Simulation summary

With rVV10, we obtain for Pd-site Mo ($\mathrm{Mo_{Pd}}$) in HfPd$_{2}$Te$_{6}$ (P-3m1, #164) (1 out of 8) an energy of substitution of 1.03 eV.
With mBEEF, we obtain for In-site Pb ($\mathrm{Pb_{In}}$) in CsCl-type RhIn (1 out of 16) (remark: doubtful: it includes the strain energy of another functional's geometry) an energy of substitution of 1.51 eV.
With PBEsol, we obtain for In-site Zn ($\mathrm{Zn_{In}}$) in ordered In$_{0.25}$Ga$_{0.75}$N (R3m, #160) (1 out of 4) an energy of substitution of 0.49 eV.
With N12, we obtain for Pb substituting for Na in CsKNa2Te2 (C2/m) (1 in 8) an energy of substitution of 1.89 eV.